Relaxed structures from a DFT study of these cases:
- an O vacancy with added H near the interface of amorphous HfO2 on amorphous InGaZnO4
- an O vacancy near the interface of amorphous HfO2 on amorphous InGaZnO4

They can include metastable forms and reference structures, such as a clean host or a free molecule. Learned potentials proposed many of the starting structures, and made any amorphous part.

A periodic cell (Ga20HHf40In20O159Zn20, charge +1), relaxed in r2SCAN:
260
Lattice="11 0 0 0 11 0 0 0 26.3517" pbc="T T T"
O 7.858 1.043 0.041
O 6.053 8.398 0.1
In 1.713 9.314 0.24
O 4.364 5.711 0.444
O 5.163 0.087 0.452
Ga 0.864 4.343 0.711
O 3.439 8.277 0.67
In 9.512 2.178 0.888
O 10.363 5.597 0.882
Zn 5.238 2.022 0.998
O 0.212 7.97 1.115
O 7.621 9.795 1.525
Zn 6.991 7.537 1.608
O 7.185 5.457 1.695
In 4.837 9.593 1.833
O 0.75 10.311 1.849
In 1.884 1.062 1.919
In 9.698 9.598 1.865
O 0.748 2.859 1.977
O 1.841 5.386 1.97
Zn 7.274 0.615 2.076
O 3.664 2.174 2.193
In 3.637 6.627 2.217
O 6.633 2.45 2.342
Ga 8.995 5.536 2.259
O 8.806 7.492 2.296
Ga 0.66 6.79 2.476
O 9.266 0.861 2.628
O 9.223 3.68 2.651
O 5.364 7.777 2.777
O 3.204 10.473 2.841
Zn 2.962 3.798 2.888
Zn 6.188 4.234 2.902
O 1.987 7.852 3.138
O 5.851 10.895 3.405
O 4.508 4.928 3.461
O 10.464 5.955 3.639
Ga 1.613 9.644 3.589
Zn 4.232 0.969 3.728
In 0.114 3.869 3.788
Zn 8.143 2.487 3.861
O 10.359 9.339 3.932
O 1.238 0.672 4.092
O 7.68 6.035 4.498
In 9.142 7.651 4.515
In 10.212 0.429 4.604
O 2.01 4.034 4.571
In 5.808 7.238 4.746
Ga 6.849 10.431 4.853
O 6.77 3.317 5.037
O 3.69 6.895 4.97
O 7.311 8.703 4.974
O 8.188 0.735 5.22
O 10.208 2.678 5.201
O 3.764 1.776 5.406
O 2.087 9.506 5.447
In 3.649 4.874 5.537
Ga 7.286 4.868 5.872
In 2.038 0.688 6.1
Zn 5.45 2.204 6.102
Ga 3.03 8.093 6.154
O 6.019 0.145 6.35
O 5.659 5.662 6.306
O 9.954 7.603 6.454
O 10.989 10.832 6.52
O 4.781 8.572 6.718
Zn 0.41 8.895 6.766
Ga 10.638 3.142 6.94
Ga 7.784 1.042 7.087
O 8.406 4.939 7.328
O 0.132 4.854 7.356
O 1.839 7.549 7.429
Ga 9.803 6.166 7.542
Ga 4.927 10.224 7.519
O 1.007 2.008 7.629
O 3.266 4.576 7.556
O 6.496 2.272 7.744
Zn 5.625 7.059 7.683
O 3.198 10.846 7.743
O 9.218 2.235 7.774
Zn 1.748 5.727 8.104
O 8.53 10.697 8.102
In 10.448 0.516 8.497
O 7.287 7.363 8.591
In 7.807 3.56 8.92
O 0.653 9.674 8.871
Zn 2.084 2.453 9.114
O 5.822 10.492 9.086
Ga 4.274 4.649 9.15
O 4.544 6.616 9.215
In 7.643 9.255 9.237
O 10.398 6.731 9.264
Ga 2.432 10.134 9.283
Zn 5.55 1.512 9.489
O 3.954 2.786 9.566
O 6.12 4.636 9.661
Ga 10.987 8.376 10.02
O 2.513 5.514 10.086
O 3.67 9.032 10.059
O 2.086 0.599 10.316
O 9.31 4.021 10.31
O 7.163 2.201 10.434
In 6.408 6.618 10.444
O 10.098 1.088 10.525
Ga 3.274 7.231 10.547
O 9.366 9.079 10.541
Ga 9.723 5.75 10.707
O 1.352 3.012 10.874
O 1.452 7.927 11.078
O 6.574 8.797 11.076
Ga 5.019 9.899 11.111
O 5.04 0.732 11.306
In 8.24 0.791 11.465
O 8.242 6.46 11.457
Zn 0.659 0.339 11.61
In 3.364 1.909 11.577
Ga 1.885 4.647 11.646
In 10.434 3.056 11.818
O 0.092 5.272 11.86
O 4.697 6.674 11.906
Zn 6.575 3.319 12.036
O 3.494 3.928 12.226
In 8.567 8.38 12.404
O 0.212 9.806 12.62
Ga 4.914 4.97 12.717
O 4.371 9.395 12.788
Ga 1.025 8.194 12.95
O 8.171 10.458 13.001
O 10.711 1.46 13.138
O 7.543 2.028 13.072
O 2.561 0.937 13.257
O 2.005 6.512 13.354
O 10.352 7.368 13.393
Zn 5.527 8.049 13.44
O 1.136 3.781 13.564
H 8.662 4.584 13.597
O 9.522 4.2 13.821
O 7.318 7.742 13.897
Zn 10.09 10.636 13.901
Hf 0.208 5.581 14.042
Zn 3.292 10.258 14.053
Hf 1.326 1.995 14.433
O 4.409 5.402 14.59
O 1.916 8.695 14.646
Hf 7.307 0.857 14.692
O 5.542 2.197 15.17
Zn 8.302 6.885 15.237
Hf 3.014 6.963 15.158
O 4.736 8.056 15.328
O 7.439 4.997 15.383
O 8.857 10.731 15.442
O 0.565 0.172 15.49
Hf 5.687 4.163 15.488
O 5.941 10.724 15.748
O 8.325 2.21 15.801
O 1.548 5.601 15.757
O 10.002 5.949 15.774
O 2.761 2.475 15.857
O 10.992 2.657 15.936
O 3.235 10.624 15.968
Hf 9.186 4.043 16.18
Hf 4.419 1.141 16.549
Hf 9.927 0.991 16.579
Hf 1.384 9.639 16.615
Hf 5.853 8.92 16.749
O 7.624 7.95 16.793
O 2.432 7.733 17.07
O 10.79 8.189 17.069
O 5.424 4.308 17.4
Hf 0.601 6.365 17.43
Hf 1.693 3.256 17.466
O 10.845 4.318 17.57
O 8.269 4.585 17.873
O 5.171 7.332 17.95
O 10.41 10.525 17.895
O 5.782 1.411 18.031
Hf 9.074 8.731 18.167
O 9.315 1.976 18.282
O 3.409 2.221 18.259
Hf 6.7 5.998 18.347
O 2.227 10.215 18.294
O 5.047 9.856 18.444
O 2.069 5.087 18.51
O 7.891 10.317 18.537
O 0.961 1.926 18.68
Hf 3.522 8.435 18.999
Hf 5.141 3.117 19.187
O 8.077 7.182 19.201
Hf 9.81 3.795 19.294
O 10.557 6.052 19.285
Hf 9.632 0.451 19.65
O 1.623 7.712 19.62
Hf 6.269 0.183 19.729
Hf 2.496 0.774 19.686
O 5.792 5.187 19.828
O 9.963 8.783 19.993
O 6.789 2.436 20.156
O 4.504 1.211 20.351
Hf 1.381 5.729 20.365
O 8.554 4.774 20.477
O 0.456 0.111 20.597
O 4.213 7.52 20.637
O 2.952 9.858 20.578
O 0.401 4.008 20.697
O 9.638 2.223 20.767
O 4.081 3.762 20.805
O 8.078 0.128 20.898
Hf 9.252 6.681 20.914
Hf 0.768 9.066 21.034
O 2.22 1.931 21.381
O 5.949 9.87 21.403
Hf 7.509 3.496 21.724
Hf 4.631 5.656 21.66
O 0.165 6.979 21.727
O 7.876 7.795 21.848
Hf 0.344 2.226 21.886
O 2.513 5.878 21.997
Hf 4.084 2.278 22.33
O 6.497 5.145 22.327
Hf 4.154 9.176 22.25
Hf 7.877 9.746 22.393
O 2.059 8.646 22.584
O 10.047 9.511 22.553
O 4.004 0.171 22.82
O 6.125 2.381 22.846
O 8.962 5.621 22.825
O 5.065 7.345 23.072
O 4.127 4.248 23.233
O 8.666 2.889 23.268
O 0.57 0.798 23.439
O 0.383 3.388 23.508
Hf 1.513 6.929 23.47
Hf 7.238 6.692 23.551
O 8.49 0.08 23.995
O 7.224 8.734 24.102
O 3.223 2.062 24.274
Hf 9.664 4.412 24.352
Hf 10.371 10.393 24.367
O 3.941 9.23 24.491
O 6.095 0.287 24.551
Hf 7.257 1.992 24.59
O 0.076 6.003 24.605
O 2.946 6.321 24.7
Hf 4.097 0.205 24.864
O 5.88 5.829 24.895
O 0.598 8.606 24.879
Hf 1.178 2.035 25.003
Hf 3.994 4.345 25.205
O 8.482 6.308 25.236
Hf 4.575 7.409 25.336
O 8.223 3.59 25.631
O 5.553 3.037 25.705
Hf 7.255 10.015 25.781
O 10.762 0.787 25.904
O 10.733 3.336 25.914
Hf 10.139 7.264 25.879
O 9.278 9.23 25.894
O 2.25 3.667 26.002
O 2.358 0.373 26.105
Zn 6.881 4.861 26.249

A periodic cell (Ga20HHf40In20O159Zn20, charge +1), relaxed in r2SCAN:
260
Lattice="11 0 0 0 11 0 0 0 26.3517" pbc="T T T"
O 7.846 1.03 0.034
O 6.045 8.393 0.102
In 1.712 9.309 0.234
O 5.154 0.087 0.448
O 4.362 5.703 0.446
Ga 0.875 4.341 0.716
O 3.433 8.267 0.669
In 9.494 2.191 0.868
O 10.373 5.6 0.898
Zn 5.229 2.023 0.989
O 0.217 7.97 1.112
O 7.615 9.79 1.526
Zn 6.992 7.543 1.613
O 7.185 5.463 1.696
In 4.834 9.587 1.821
O 0.75 10.312 1.844
In 1.884 1.064 1.908
In 9.699 9.606 1.853
O 0.762 2.865 1.986
O 1.841 5.382 1.987
Zn 7.264 0.616 2.057
O 3.665 2.178 2.195
In 3.634 6.621 2.214
O 6.634 2.459 2.316
Ga 8.993 5.544 2.268
O 8.812 7.5 2.288
Ga 0.657 6.792 2.475
O 9.262 0.875 2.608
O 9.23 3.689 2.65
O 5.357 7.779 2.777
O 3.206 10.469 2.831
Zn 2.972 3.793 2.92
Zn 6.172 4.239 2.887
O 1.984 7.851 3.146
O 5.85 10.9 3.395
O 4.505 4.942 3.479
O 10.462 5.966 3.649
Ga 1.617 9.646 3.584
Zn 4.226 0.962 3.718
Zn 8.136 2.487 3.821
In 0.126 3.887 3.782
O 10.354 9.358 3.924
O 1.252 0.671 4.082
O 7.667 6.065 4.46
In 9.14 7.672 4.507
In 10.221 0.454 4.579
O 2.017 4.037 4.6
In 5.796 7.251 4.745
Ga 6.852 10.441 4.84
O 6.773 3.335 4.994
O 3.687 6.905 4.997
O 7.305 8.713 4.979
O 8.191 0.749 5.191
O 10.248 2.682 5.196
O 3.767 1.775 5.397
O 2.096 9.515 5.448
In 3.635 4.893 5.58
Ga 7.288 4.889 5.819
In 2.046 0.695 6.095
Zn 5.458 2.224 6.058
Ga 3.032 8.108 6.176
O 6.027 0.161 6.338
O 5.666 5.665 6.311
O 9.965 7.628 6.442
O 0.003 10.848 6.495
O 4.782 8.585 6.739
Zn 0.421 8.911 6.75
Ga 10.673 3.167 6.93
Ga 7.795 1.064 7.053
O 0.174 4.882 7.333
O 8.424 4.989 7.255
Ga 9.845 6.181 7.523
O 1.845 7.576 7.457
Ga 4.931 10.248 7.511
O 1.031 2.025 7.641
O 3.274 4.619 7.621
O 9.235 2.242 7.72
O 6.508 2.314 7.69
Zn 5.616 7.061 7.688
O 3.205 10.867 7.757
O 8.54 10.722 8.075
Zn 1.755 5.767 8.177
In 10.466 0.533 8.449
O 7.269 7.407 8.599
In 7.826 3.607 8.81
O 0.672 9.716 8.865
Zn 2.119 2.511 9.108
O 5.826 10.525 9.078
Ga 4.272 4.674 9.241
O 10.43 6.786 9.248
In 7.64 9.305 9.223
O 4.571 6.609 9.256
Ga 2.455 10.157 9.307
Zn 5.561 1.533 9.469
O 3.995 2.803 9.555
O 6.186 4.65 9.803
O 9.463 4.094 9.985
Ga 10.991 8.424 10
O 3.703 9.052 10.086
O 2.506 5.575 10.179
O 7.172 2.241 10.339
O 2.107 0.596 10.374
O 10.142 1.079 10.48
In 6.418 6.71 10.463
O 9.359 9.125 10.534
Ga 3.288 7.268 10.606
Ga 9.744 5.753 10.661
O 1.459 3.077 10.879
O 1.439 8.018 11.096
O 6.628 8.864 11.099
Ga 5.055 9.95 11.136
O 5.09 0.779 11.311
In 8.279 0.955 11.419
O 8.267 6.466 11.429
Zn 0.685 0.286 11.649
In 3.404 1.942 11.591
In 10.478 3.024 11.568
Zn 6.814 3.749 11.738
Ga 1.925 4.713 11.817
O 0.001 5.182 11.896
O 4.733 6.747 11.948
O 3.614 3.967 12.167
In 8.657 8.379 12.378
O 8.433 2.884 12.515
O 0.023 9.761 12.616
Ga 4.989 5.017 12.739
O 4.43 9.453 12.81
Ga 0.988 8.178 12.956
O 10.824 1.481 13.091
O 7.909 10.883 13.063
O 2.618 0.955 13.284
H 8.842 3.372 13.345
O 2.005 6.468 13.271
O 10.342 7.34 13.415
Zn 5.579 8.096 13.452
O 1.29 3.841 13.563
O 7.411 7.926 13.911
Zn 10.159 10.734 13.98
Hf 0.1 5.533 14.085
Zn 3.305 10.265 14.063
O 9.599 4.244 14.18
Hf 1.364 2.062 14.401
O 4.383 5.373 14.594
O 1.925 8.69 14.582
Hf 7.285 0.74 14.815
O 5.624 2.159 15.12
Hf 2.991 6.928 15.101
Zn 8.299 6.905 15.234
O 4.736 8.012 15.292
O 0.579 0.13 15.477
Hf 5.66 4.15 15.507
O 8.877 10.678 15.492
O 7.344 5.106 15.583
O 8.383 2.196 15.703
O 1.513 5.619 15.738
O 5.977 10.677 15.825
O 2.829 2.499 15.854
O 9.978 6.05 15.92
O 0.106 2.6 15.988
O 3.279 10.604 15.983
Hf 9.188 4.072 16.177
Hf 4.403 1.16 16.547
Hf 9.969 0.993 16.601
Hf 1.399 9.611 16.619
O 7.601 7.967 16.805
Hf 5.803 8.839 16.779
O 2.436 7.732 17.029
O 10.814 8.228 17.107
O 5.333 4.219 17.403
Hf 0.577 6.369 17.426
Hf 1.69 3.235 17.472
O 10.832 4.302 17.56
O 8.245 4.538 17.947
O 5.137 7.266 17.939
O 10.407 10.534 17.919
O 5.767 1.373 18.026
Hf 9.064 8.727 18.171
O 9.304 1.97 18.268
O 3.389 2.161 18.26
Hf 6.722 5.942 18.318
O 2.22 10.199 18.296
O 2.054 5.065 18.502
O 5.052 9.794 18.487
O 7.904 10.32 18.57
O 0.949 1.924 18.711
Hf 3.51 8.4 19.009
Hf 5.126 3.08 19.195
O 8.066 7.153 19.187
Hf 9.799 3.791 19.293
O 10.548 6.027 19.289
O 1.611 7.691 19.61
Hf 6.257 0.149 19.743
Hf 9.608 0.449 19.656
Hf 2.48 0.75 19.693
O 5.811 5.133 19.811
O 9.949 8.748 19.999
O 6.781 2.395 20.148
O 4.491 1.189 20.356
Hf 1.375 5.705 20.36
O 8.575 4.759 20.526
O 0.435 0.091 20.605
O 4.209 7.489 20.638
O 2.937 9.829 20.582
O 0.401 3.991 20.708
O 9.618 2.216 20.768
O 4.063 3.747 20.803
O 8.065 0.117 20.921
Hf 9.245 6.678 20.917
Hf 0.755 9.046 21.036
O 2.209 1.909 21.387
O 5.936 9.851 21.415
Hf 7.491 3.467 21.709
Hf 4.631 5.631 21.652
O 0.164 6.963 21.726
O 7.854 7.783 21.841
Hf 0.333 2.212 21.879
O 2.51 5.861 21.994
Hf 4.069 2.261 22.331
O 6.497 5.129 22.324
Hf 4.143 9.158 22.256
Hf 7.87 9.73 22.401
O 2.049 8.629 22.588
O 10.039 9.49 22.557
O 3.991 0.153 22.821
O 6.108 2.359 22.839
O 8.968 5.652 22.854
O 5.058 7.332 23.075
O 4.125 4.235 23.231
O 8.64 2.896 23.27
O 0.562 0.789 23.439
O 0.365 3.374 23.506
Hf 7.234 6.68 23.55
Hf 1.508 6.909 23.466
O 8.487 0.064 23.998
O 7.226 8.714 24.111
O 3.211 2.048 24.269
Hf 9.662 4.404 24.35
Hf 10.368 10.384 24.366
O 6.089 0.267 24.542
O 3.93 9.219 24.495
Hf 7.234 1.988 24.591
O 0.074 5.993 24.615
O 2.944 6.309 24.7
Hf 4.091 0.196 24.862
O 5.874 5.812 24.893
O 0.591 8.598 24.879
Hf 1.171 2.031 25
Hf 4.001 4.338 25.204
O 8.47 6.292 25.264
Hf 4.57 7.398 25.335
O 8.231 3.569 25.648
O 5.548 3.012 25.683
Hf 7.254 10.006 25.778
O 10.752 0.79 25.902
O 10.741 3.342 25.918
Hf 10.136 7.255 25.886
O 9.277 9.225 25.901
O 2.256 3.659 26.002
O 2.352 0.369 26.103
Zn 6.923 4.891 26.24

A periodic cell (Ga20HHf40In20O159Zn20, charge +3), relaxed in r2SCAN:
260
Lattice="11 0 0 0 11 0 0 0 26.3517" pbc="T T T"
O 7.888 1.007 0.054
O 6.071 8.369 0.118
In 1.74 9.288 0.255
O 4.391 5.686 0.436
O 5.211 0.055 0.467
Ga 0.875 4.331 0.743
O 3.456 8.242 0.68
O 10.351 5.562 0.806
In 9.501 2.139 0.9
Zn 5.243 2.001 1.001
O 0.219 7.924 1.132
O 7.652 9.753 1.536
Zn 6.975 7.478 1.619
O 7.194 5.412 1.671
In 4.854 9.544 1.835
In 1.903 1.03 1.915
In 9.709 9.516 1.867
O 0.757 10.272 1.868
O 0.847 2.871 2.046
O 1.837 5.383 2.006
Zn 7.272 0.567 2.065
O 3.678 2.147 2.208
Ga 9.018 5.494 2.184
In 3.663 6.561 2.218
O 6.658 2.406 2.338
O 8.784 7.425 2.321
Ga 0.687 6.795 2.527
O 9.257 3.659 2.624
O 9.253 0.865 2.671
O 5.36 7.724 2.818
O 3.227 10.452 2.837
Zn 2.908 3.751 2.919
Zn 6.197 4.186 2.861
O 2.031 7.829 3.179
O 5.862 10.848 3.405
O 4.518 4.816 3.464
O 10.466 5.925 3.636
Ga 1.647 9.626 3.568
Zn 4.263 0.954 3.71
Zn 8.175 2.438 3.824
In 0.106 3.851 3.811
O 10.329 9.261 3.942
O 1.236 0.615 4.098
In 9.102 7.572 4.519
In 10.201 0.353 4.584
O 7.624 5.965 4.592
O 1.988 4.019 4.663
In 5.786 7.141 4.794
Ga 6.854 10.345 4.838
O 6.817 3.212 5.044
O 3.696 6.703 4.986
O 7.282 8.617 5.022
O 10.191 2.606 5.178
O 8.193 0.613 5.263
O 3.759 1.796 5.394
O 2.107 9.453 5.423
In 3.742 4.649 5.568
Ga 7.251 4.754 5.92
Zn 5.492 2.093 6.041
Ga 3.005 7.988 6.037
In 2.049 0.616 6.067
O 5.971 0.047 6.323
O 5.602 5.472 6.416
O 9.887 7.509 6.492
O 10.972 10.727 6.5
O 4.746 8.388 6.73
Zn 0.366 8.799 6.716
Ga 10.633 3.008 6.915
Ga 7.771 0.932 7.094
O 1.79 7.43 7.297
O 0.025 4.747 7.362
O 8.313 4.877 7.431
Ga 4.882 10.078 7.442
O 1.031 1.911 7.587
Zn 1.732 5.577 7.565
Ga 9.725 6.086 7.591
O 6.482 2.199 7.712
O 3.219 4.407 7.725
O 3.168 10.715 7.701
O 9.211 2.134 7.762
Zn 5.455 6.873 7.797
O 8.46 10.596 8.177
In 10.438 0.377 8.442
O 7.098 7.164 8.765
O 0.631 9.52 8.841
In 7.812 3.432 8.923
Zn 2.213 2.196 9.029
O 5.744 10.322 9.029
In 7.535 9.09 9.223
Ga 2.422 9.936 9.237
O 10.241 6.67 9.335
Zn 5.561 1.276 9.375
Ga 4.221 4.481 9.388
O 4.404 6.375 9.363
O 4.038 2.614 9.638
Ga 10.911 8.32 10.049
O 3.679 8.85 10.017
O 6.095 4.419 10.11
O 7.216 1.894 10.233
O 2.256 0.419 10.257
O 10.142 1.025 10.396
O 9.093 3.975 10.505
O 9.291 9.091 10.573
In 6.302 6.515 10.682
Ga 3.228 7.141 10.716
Ga 9.533 5.727 10.768
O 1.517 2.66 10.859
O 2.881 5.175 10.96
O 1.41 7.814 11.047
O 6.504 8.744 11.132
Ga 4.929 9.796 11.136
In 8.339 0.537 11.217
O 5.188 0.605 11.338
Zn 0.706 0.71 11.491
In 3.465 1.705 11.566
Zn 6.391 3.078 11.639
Ga 1.403 4.277 11.559
O 8.167 6.498 11.652
O 10.904 5.223 11.941
O 4.608 6.638 12.112
In 9.587 3.17 12.405
In 8.518 8.481 12.48
O 0.48 10.072 12.523
O 4.629 3.466 12.609
O 4.073 9.334 12.733
O 7.733 2.268 12.869
Ga 1.174 8.424 12.907
Ga 3.523 5.262 12.984
O 8.331 10.638 13.013
O 10.925 1.779 13.183
O 10.438 7.632 13.273
O 2.766 1.035 13.385
O 1.896 4.061 13.387
O 2.084 6.724 13.419
Zn 5.351 8.037 13.413
H 4.792 3.038 13.477
O 7.157 8.208 13.947
Zn 10.464 10.829 13.913
Hf 0.078 5.889 14.033
O 9.827 4.303 14.118
Zn 3.315 10.32 14.187
Hf 1.583 2.235 14.456
Hf 7.607 1.011 14.616
O 7.086 5.216 14.759
O 4.051 5.467 14.776
O 1.823 8.889 14.762
O 5.801 2.536 15.18
Zn 7.824 7.104 15.264
O 4.69 8.083 15.289
O 9.216 0.061 15.362
Hf 2.884 7.214 15.395
O 0.864 0.403 15.54
O 9.661 6.311 15.623
O 8.595 2.432 15.726
O 3.14 2.547 15.727
O 1.267 5.863 15.733
O 6.319 10.984 15.735
Hf 5.468 4.428 15.752
Hf 8.657 4.441 15.816
O 3.827 10.567 16.06
O 0.594 2.897 16.162
Hf 4.696 1.326 16.539
Hf 10.212 1.377 16.612
Hf 5.593 9.262 16.663
Hf 1.171 9.727 16.784
O 7.386 8.182 16.899
O 6.973 4.98 17.182
O 2.403 8.021 17.177
O 10.67 8.239 17.153
Hf 0.065 6.248 17.33
O 9.889 4.561 17.449
Hf 2.194 3.353 17.467
O 4.4 4.124 17.454
O 10.492 10.693 17.765
O 4.954 7.568 17.899
O 5.951 1.624 18.064
O 3.448 1.932 18.23
Hf 8.981 8.906 18.177
O 1.683 5.158 18.345
O 2.178 10.367 18.331
O 9.422 2 18.358
Hf 6.52 6.47 18.436
O 5.094 10.052 18.505
O 7.939 10.536 18.6
O 1.048 2.401 18.828
Hf 3.458 8.641 19.044
Hf 5.166 3.217 19.242
O 8.167 7.296 19.222
Hf 10.189 3.684 19.326
O 10.572 6.133 19.336
Hf 9.661 0.445 19.711
O 5.67 5.302 19.729
Hf 6.337 0.333 19.808
Hf 2.538 0.862 19.77
O 1.639 7.892 19.762
O 9.972 9.201 19.921
O 6.828 2.541 20.228
O 8.625 4.656 20.203
Hf 1.393 5.903 20.327
O 4.568 1.339 20.407
O 0.544 0.246 20.619
O 4.254 7.627 20.625
O 3.032 10.008 20.628
O 9.747 2.253 20.822
O 4.025 3.833 20.792
O 0.475 4.155 20.875
Hf 9.256 6.491 20.935
O 8.114 0.231 21.003
Hf 0.727 9.199 21.119
O 6.02 9.899 21.426
O 2.292 1.99 21.49
Hf 4.633 5.72 21.625
Hf 7.692 3.55 21.745
O 0.12 7.032 21.718
O 8.02 7.759 21.876
Hf 0.422 2.274 21.981
O 2.535 5.974 21.965
O 6.534 5.196 22.194
Hf 4.202 9.226 22.266
Hf 4.162 2.35 22.367
Hf 7.925 9.734 22.398
O 2.087 8.705 22.596
O 10.122 9.554 22.567
O 8.945 5.362 22.699
O 4.072 0.223 22.851
O 6.231 2.471 22.88
O 5.103 7.352 23.065
O 4.169 4.299 23.22
O 8.805 2.805 23.311
O 0.619 0.805 23.492
Hf 7.228 6.673 23.526
Hf 1.545 6.966 23.456
O 0.481 3.402 23.614
O 8.522 0.046 24.021
O 7.225 8.722 24.086
O 3.302 2.117 24.336
Hf 9.713 4.376 24.4
Hf 10.407 10.402 24.416
O 0.095 6.008 24.544
O 3.993 9.24 24.499
O 6.136 0.292 24.56
Hf 7.337 1.964 24.57
O 2.958 6.335 24.699
Hf 4.146 0.217 24.882
O 5.908 5.819 24.881
O 0.627 8.605 24.898
Hf 1.23 2.024 25.062
O 8.551 6.29 25.101
Hf 3.993 4.324 25.197
Hf 4.598 7.397 25.329
O 8.24 3.576 25.64
O 5.571 3.061 25.749
Hf 10.171 7.246 25.843
Hf 7.271 9.991 25.784
O 9.294 9.193 25.896
O 10.805 0.751 25.96
O 10.752 3.28 25.973
O 2.262 3.676 26.042
O 2.398 0.358 26.129
Zn 6.806 4.757 26.252
